Rb2TaCl6 in Fm-3m was studied in v2-sregTM, where its theoretical band-gap energy equals 0.00 eV.